DFT results

## Rb4K2Fe2O5 in C2/m
r²SCAN+U results
mean Bader charge (Rb): 0.80 e
mean Bader charge (K): 0.80 e
mean Bader charge (Fe): 1.12 e
mean Bader charge (O): -1.40 e